DFT results

monoclinic Nb$_2$O$_2$(Se$_2$O$_5$)(SeO$_3$)$_2$ (space group Pc) by r²SCAN+rVV10 => calculated least direct gap 2.95 eV
WO2F (space group C2/c) by r²SCAN+U => density 6.59 g/cm³, energy above competing phases 60 meV/atom